DFT results

compound & symmetry & system & method & remark & result \\
\hline
NbAu2 & P6/mmm & Ag substituting for Nb, 1 in 9 & HSE06 hybrid DFT & - & density of states within about 0.4 eV of the Fermi level 0.318 states/eV per atom \\
Co3Al4 & C2/m & - & r²SCAN+rVV10 & - & density of states within about 0.4 eV of the Fermi level 0.667 states/eV per atom \\
CuGe$_{2}$LaNi & Cmme, no. 67 & - & r²SCAN+SOC & - & density of states within about 0.4 eV of the Fermi level 0.414 states/eV per atom \\
fluorite-type PtSn$_{2}$ & Fm$\bar{3}$m, no. 225 & - & r²SCAN+D3(BJ)-ATM & - & density of states within about 0.4 eV of the Fermi level 0.321 states/eV per atom \\
Hf$_{2}$Pd$_{9}$Zr & P4/mmm, no. 123 & point defect Zr$_{Hf}^{0}$, 24-atom host supercell & optB88-vdW & doubtful: the average over energy may be far from the value at the Fermi level itself, and can even change the other way & density of states within about 0.4 eV of the Fermi level 0.699 states/eV per atom \\
As$_{2}$S$_{2}$Ti$_{7}$ & Imm2, no. 44 & - & v2-sregTM & - & density of states within about 0.4 eV of the Fermi level 0.654 states/eV per atom \\
Ga$_{6}$La$_{2}$Y & R$\bar{3}$m, no. 166 & - & BEEF-vdW & - & density of states within about 0.4 eV of the Fermi level 0.541 states/eV per atom; energy of mixing from LaGa2 and YGa2 in the P6/mmm structure 9.982 meV/atom \\
La2AuGa7 & P-4m2 & - & AM05 & - & density of states within about 0.4 eV of the Fermi level 0.312 states/eV per atom \\
Hf$_{3}$S$_{4}$Te$_{2}$ & C2/m, no. 12 & point defect Nb$_{Hf}$ (5-fold site), 1/9 substitution & HSE06+D3(BJ) & - & density of states within about 0.4 eV of the Fermi level 0.197 states/eV per atom \\
L12 Fe3Ga & Pm-3m & Nb substituting for Ga, 1 in 8 & DFT (PBEsol) & - & density of states within about 0.4 eV of the Fermi level 0.777 states/eV per atom; spin polarisation near the Fermi level -30.18 %; net spin moment of the cell 52.53 μB; largest spin moment on one atom 2.280 μB \\
Ag$_{2}$S$_{6}$SeV$_{3}$ & P$\bar{6}$2m, no. 189 & - & DFT-LDA & - & density of states within about 0.4 eV of the Fermi level 0.481 states/eV per atom \\
cubic Laves phase Os$_{2}$Th & - & point defect V$_{Os}^{0}$, 24-atom host supercell & mBEEF & - & density of states within about 0.4 eV of the Fermi level 0.959 states/eV per atom \\
FeOsAl4 & Pmc21 & - & DFT (PBEsol) & - & density of states within about 0.4 eV of the Fermi level 0.469 states/eV per atom; spin polarisation near the Fermi level 8.81 %; largest spin moment on one atom 0.205 μB \\
D022 tantalum trialuminide & - & - & r²SCAN+rVV10 & - & density of states within about 0.4 eV of the Fermi level 0.157 states/eV per atom \\
Ga$_{17}$Ru$_{6}$Sc$_{6}$Zn & Fm$\bar{3}$m, no. 225 & - & DFT-LDA & - & density of states within about 0.4 eV of the Fermi level 0.385 states/eV per atom \\
AgAl$_{3}$Ni & I4mm, no. 107 & point defect In$_{Al}$ (next to 4 Ag and 8 Al), 1/15 substitution & HSE06 hybrid DFT & - & density of states within about 0.4 eV of the Fermi level 0.322 states/eV per atom \\
delta-AuSn & - & point defect Pt$_{Au}$, 1/16 substitution & r2SCAN meta-GGA & - & density of states within about 0.4 eV of the Fermi level 0.324 states/eV per atom \\
Ti8C3P2N3 & P-3m1 & S substituting for P, 25% S & DFT-LDA & - & density of states within about 0.4 eV of the Fermi level 0.333 states/eV per atom \\
4H hexagonal silver & - & point defect Cu$_{Ag}$ (site 2 of 2), 1/36 substitution & DFT (PBEsol) & - & density of states within about 0.4 eV of the Fermi level 0.283 states/eV per atom \\
Al$_{3}$Co$_{4}$Ga & Pmmm, no. 47 & point defect V$_{Al}^{0}$ (site 1 of 2), 32-atom host supercell & HISS & - & density of states within about 0.4 eV of the Fermi level 0.139 states/eV per atom \\
Se$_{2}$Y$_{3}$ & P$\bar{3}$m1, no. 164 & point defect Te$_{Se}$, 1/14 substitution & r²SCAN+SOC & - & density of states within about 0.4 eV of the Fermi level 0.673 states/eV per atom \\
Ta3Si5C8 & Pm & Ga substituting for Si (site 4 of 5), 1 in 10 & r²SCAN-L & - & density of states within about 0.4 eV of the Fermi level 0.358 states/eV per atom \\
MgAgBi & P4/nmm & S substituting for Bi, 1 in 8 & DFT (PBEsol) & - & density of states within about 0.4 eV of the Fermi level 0.274 states/eV per atom \\
Ca3Mg7Ag4 & C2/m & Pb substituting for Mg (site 4 of 4), 1 in 21 & HSE06 hybrid DFT & - & density of states within about 0.4 eV of the Fermi level 0.438 states/eV per atom \\